Calculated properties

Task: estimate the RPBE result for silicon dangling bond backed by one germanium, one oxygen and one silicon atom near the interface of HfO₂/SiO₂ on Si₀.₅Ge₀.₅(001) strained to the silicon lattice (0.4 Å into the Si0.5Ge0.5 from interface 4, the lower (001) face of Si0.5Ge0.5 against SiO2, total charge 0, reaction: Si• + H2O → Si-OH + H) (remark: one path at one site in one model; the released atom ends up bonded, not free; not checked against measurements).
Answer: energy of the initial state with respect to the neutral dangling bond plus free H₂O -0.72 eV and energy of the final state with respect to the neutral dangling bond plus free H₂O -0.83 eV

Q: What does r2SCAN meta-GGA give for a Ge dangling-bond defect (three Si nearest neighbors) near the interface of SiO₂ with (001)-oriented relaxed Si₀.₇₅Ge₀.₂₅ (0.5 Å into the Si0.75Ge0.25 from interface 2, total charge 0, reaction: Ge• + H2O → Ge-OH + H) (remark: one path at one site in one model; the released atom ends up bonded, not free; the reactants have a lower arrangement; not checked against measurements)?
A: The energy of the initial state with respect to the neutral dangling bond plus free H₂O is -0.05 eV.

Q: What does LC-ωPBE give for Si dangling bond back-bonded to two Si and one O near the HfSiO₄/Si(001) interface (0.7 Å into the Si from interface 1, the upper (001) face of Si against HfSiO4, total charge 0, reaction: Si• + H2O → Si-OH + H) (remark: one path at one site in one model; the start was held apart, and is no minimum; the released atom ends up bonded, not free; the path dips below its start; not checked against measurements)?
A: The energy of the initial state with respect to the neutral dangling bond plus free H₂O is 0.60 eV.

Q: What does RPBE give for a dangling bond of C3≡Si• type near the SiO₂/4H-SiC(1-100) interface (0.2 Å into the 4H-SiC from interface 1, total charge 0, reaction: Si• + H2O → Si-OH + H) (remark: one path at one site in one model; not checked against measurements)?
A: The energy of the initial state with respect to the neutral dangling bond plus free H₂O is 0.06 eV and the transition-state energy relative to the isolated neutral dangling bond and gas-phase H₂O is 1.31 eV.